Computed values

- low quartz (SiO2), oxygen-site fluorine paired with silicon-site phosphorus, charge 0, C1 symmetry, local vibrational mode: the 2nd highest of 3, mainly a stretch of Si-F, in a phonon gap: HSE06 at r2SCAN's lattice (remark: its lab check passed, but had no case like this) harmonic wavenumber 958 cm-1
- Ru monomer on a pseudomorphic Ni monolayer supported on Ru(0001): PBEsol (remark: the added element's arrangement is assumed) shortest adatom–Ni bond length at the saddle point of the hop with the lowest activation energy 2.23 Å, height above the topmost atom of the clean surface at the saddle point of the lowest-barrier hop 1.46 Å, Bader charge in the transition state (TS) of the easiest hop -0.01 e, abs(μ_spin) on the adatom (Hirshfeld, easiest-hop saddle) 2.03 Bohr magnetons
- α-B2O3: RPBE//rev-vdW-DF2 (remark: not checked against measurements; has imaginary modes) enthalpy of formation at 298 K from α-boron and O2 gas at 1 bar (harmonic approximation) -2.182 eV/atom
- dissociation of adsorbed TiHI3 into adsorbed TiI3 and an adsorbed H atom on Al-terminated γ-TiAl(110): harmonic transition-state theory on rev-vdW-DF2 (remark: this method missed its lab check on barriers) log10 kf(200 °C) in s⁻¹ 9.8, log10 kf(300 °C) in s⁻¹ 10.3, log10 kf(400 °C) in s⁻¹ 10.7, log10 of the reverse rate constant in s⁻¹ at 300 °C, per site at unit coverages 9.0
- α-AlF3(11-20), ligand transfer F* + Sn(acac)2 → acac* + SnF(acac), which hands acac to a top Al atom (originally bonded to 5 F), 1.39 nm² cell: r2SCAN+rVV10 (remark: the saddle may be that of another motion) ZPE correction to the activation energy from the adsorbed state -0.02 eV, ZPE correction to the transition-state energy (vs. separated reactants) 0.00 eV
- zinc-blende GaP [F-43m], Hf on Ga's site, charge +1, no free-carrier scattering, 1e20 defects/cm³: PBEsol (partly with r2SCAN force constants) + T-matrix and Boltzmann transport (remark: the same calculation in r2SCAN missed its lab check on dopants that give free carriers; from a small supercell, whose images affect the defect strongly) ⟨τph-def⁻¹⟩ at 0.5 THz (mass difference only) 0.029 ns⁻¹, ⟨τph-def⁻¹⟩ at 1 THz (mass difference only) 0.69 ns⁻¹, ⟨τph-def⁻¹⟩ at 1.5 THz (mass difference only) 9.1 ns⁻¹, ⟨τph-def⁻¹⟩ at 2 THz (mass difference only) 120 ns⁻¹, ⟨τph-def⁻¹⟩ at 3 THz (mass difference only) 27 ns⁻¹
- a single Ag adatom at a B step (with a triangular microfacet) of Ag(111): transition-state theory on RPBE with r2SCAN+rVV10's prefactor (remark: the same calculation in r2SCAN+rVV10 missed its lab check on barriers) downhill hop rate across the step edge, per path, 25 °C 8.6e+07 s⁻¹, downhill hop rate across the step edge, per path, 100 °C 6e+08 s⁻¹, downhill hop rate across the step edge, per path, 250 °C 5.6e+09 s⁻¹, downhill hop rate across the step edge, per path, 400 °C 1.9e+10 s⁻¹
- Hf1 Si1 [Pnma, No. 62], off-center Cl on the Hf site: RPBE + defect scattering theory (remark: not checked against measurements; only the initial slope, as a whole at.% may add far less; spin-orbit coupling would change it) direction-averaged residual resistivity per atomic percent in the dilute limit 82.1 μΩ cm per at.%
- a-TiO2 (4.1 OH/nm²), reaction [C6H6N]* + MoO2Cl2 → Cl* + [C6H6N]MoO2Cl at a full inhibitor layer of aniline (bound by aniline + OH* → C6H6N* + H2O; 2.7 per nm²), less one molecule per cell,, in-plane cell area 1.46 nm²: rev-vdW-DF2//r2SCAN+rVV10 (remark: not checked against measurements; a higher saddle may lie on the way; an unconfirmed saddle; one patch of a glass that a learned potential made) transition-state energy referenced to the reactants at infinite separation -0.59 eV, transition-state energy relative to the adsorbed state 0.60 eV
- CsCl-type NiAl(110) / 4 atomic planes of bcc Ta(110) / CsCl-type NiAl(110) junction, listed from the bottom up, matched at 4:6:4 surface cells, each crystal's close-packed rows turned from the last one's by 16° then 16°: LAK + Landauer transport (remark: the same calculation in r2SCAN missed its lab check on sharp joins of pure metals; an idealized interface) specific resistance 2.12 fΩ m², mean electron reflectivity 68.5 %, Landauer conductance per unit area 0.3235 ×10¹⁵ S/m²
- gaseous SiCl2(OPh), name: dichloro(phenoxo)silicon: ωB97M-V//ωB97X-D3(BJ) (remark: not checked against measurements) AIE 7.13 eV
- monoclinic Ga2O3, sulfur hopping between interstitial positions, path: the lowest for long-range travel along one line, charge 0: PBEsol (remark: a rival form or path lies close; not checked against measurements) migration volume (positive if pressure raises the barrier) -3.0 Å³, rate of change of the diffusion barrier with equibiaxial tensile strain in the (001) plane 93 meV/%, strain coefficient of the migration energy under uniaxial tension along [100] 10 meV/%
- orthorhombic antipolar polymorph of Hf0.5Zr0.5O2 with Pbca symmetry, lattice-matched to the polar phase's (111) plane under +2% biaxial strain, own minimum-energy orientation, cation disorder from a single Hf16Zr16O64 SQS: r2SCAN+rVV10 effective coordination number of Hf 6.8, average bond length of Hf 2.151 Å, effective coordination number of Zr 6.8, average bond length of Zr 2.163 Å, effective coordination number of O 3.4, average bond length of O 2.155 Å
- TMCS adsorbed on a bare AlN(10-10) surface, coverage 1.08 per nm², reacted: split into SiC3H9 (on Al and N) and Cl (on Al), 1 Si-Cl bond opened: rev-vdW-DF2//r2SCAN+rVV10 (remark: not checked against measurements; other products may be lower) E_ads for reactive adsorption from the gas phase (negative if exothermic) -2.62 eV
- CH2CCH2 on Ni-terminated delta-Ni2Si(100) (axes b < a < c): rev-vdW-DF2 (remark: this method missed its lab check) energy of adsorption (negative = exothermic) -1.75 eV, formation energy (reference species: CH4(g), H2(g)) 2.95 eV
- the gas-phase dissociative electron attachment e⁻ + Ge(O)Me2 → Ge(O)Me⁻ + CH3: ωB97M-V//ωB97X-D3(BJ) (remark: not checked against measurements) thermodynamic threshold (T = 0 K) 0.77 eV
- alpha-Al2O3, carbon interstitial, +4 charge state, 1 × 10²⁰ defects per cm³, excluding scattering by free carriers, isotropic average: HSE06 (partly with r2SCAN force constants) + T-matrix and Boltzmann transport (remark: the same calculation in r2SCAN missed its lab check on dopants that give free carriers; the defect's scattering is probably a little low) thermal conductivity (lattice part, 200 K) 46.6 W m⁻¹ K⁻¹, thermal conductivity (lattice part, 400 K) 20.5 W m⁻¹ K⁻¹, thermal conductivity (lattice part, 600 K) 14.1 W m⁻¹ K⁻¹
- gaseous Ru(EtCp), name: (ethylcyclopentadienyl)ruthenium: binary-encounter-Bethe (BEB) theory on Hartree-Fock orbitals with an ωB97M-V threshold (remark: not checked against measurements; Hartree-Fock's electronic state may differ from DFT's) maximum total electron ionization cross section σ_max 23.3 Å², incident electron energy at maximum ionization cross section 72 eV
- tetragonal (P42/nmc) ZrO2 with Ce on 6.25% of the cation sites, clamped to the polar phase's (001) plane at 0% biaxial strain, in its own lowest orientation, one quasi-random Zr30Ce2O64 cell: r2SCAN+rVV10 (remark: not checked against measurements) direction-averaged optical permittivity 5.20
- initially bare Pt(111), after adsorbing 3.7 O per nm², reaction H2O(g) → O(surface) + H2(g), 0.80 nm² cell: rev-vdW-DF2//r2SCAN+rVV10 (remark: r2SCAN+rVV10 missed its lab check; r2SCAN+rVV10's magnetism here may be an artefact) mean ΔE_rxn from zero up to this coverage 1.14 eV
- near-interface O vacancy with 2 N substituted for 2 O beside it, for amorphous Al2O3 on amorphous InGaZnO4, within non-crystalline InGaZnO4, 0.2 Å from interface no. 1: r2SCAN (remark: one site in one model; a lower structure may be missing; includes a wider rearrangement of the stack; an unsure charge correction; not checked against measurements) passivation reaction energy, atom exchange with N2 and O2 molecules, negative for an exothermic reaction, with the Fermi level at mid-gap of amorphous InGaZnO4 6.12 eV
- Si-terminated PtSi(011) surface with one Si atom at 3.1 Å depth replaced by C, axis convention b < a < c, C relaxes away from the substitutional site: r2SCAN+rVV10 on rescaled rev-vdW-DF2 geometries (remark: the same calculation in rev-vdW-DF2 missed its lab check on pure metals) substitution energy of C for Si (C referenced to gas-phase CH4 minus 2 H2, Si to solid Si) 5.44 eV, energy of segregation from the corresponding site 5.1 Å deep to this site (negative if favorable) 0.26 eV
- vanadium on W's site beside O on Se's site in free-standing monolayer 2H-WSe2: r2SCAN+rVV10 (remark: not checked against measurements) formation energy when neutral (from bcc V, O2 gas, bcc W and solid Se) -2.20 eV
- Si adatom on the Si-terminated (011) surface of MnP-type IrSi, bulk-terminated, minimum-surface-energy termination: r2SCAN + transition-state theory with r2SCAN vibrations (remark: this method missed its lab check on pure metals' adatoms; the perfect crystal would probably distort at 0 K; the crystal distorts easily, so it may depend on the cell; may not be converged with the cell's size) log10(δD_s / cm³ s⁻¹) at 100 °C across [100], stoichiometric crystal -28.3, log10(δD_s / cm³ s⁻¹) at 300 °C across [100], stoichiometric crystal -22.0, log10(δD_s / cm³ s⁻¹) at 400 °C across [100], stoichiometric crystal -20.2